{"compound": "a-HfO2 slab with 6.7 surface OH per nm²", "system": "reaction C2H5O* + H2 → EtOH + H* at a full inhibitor layer of ethanol (bound by EtOH + OH* → C2H5O* + H2O; 5.9 per nm²), surface cell area 1.19 nm²", "method": "r²SCAN+rVV10", "remark": "one patch of a glass that a learned potential made; the reference surface relaxed to a lower form", "length of the new H-Hf bond in the product [Å]": 1.88}